Calculated properties

Task: estimate the HSE06 on r²SCAN geometries result for cleavage through a sheet of Sn on Ge sites in the (111) plane of Ge (#227) (1.79 Sn per nm² or 1 per 4 primitive cells of the plane, neutral cell, cut between atomic planes 2.46 Å apart) (remark: not checked against measurements; less certain, as the guest may lift the face's reconstruction).
Answer: change in relaxed ideal work of fracture per Sn atom (energy at the new surface minus that in the bulk, negative if embrittling) -0.38 eV, relative change in relaxed W_sep vs. the pure crystal -4.6 % and energy per unit cross-sectional area to cleave into two relaxed surfaces 2.27 J m⁻²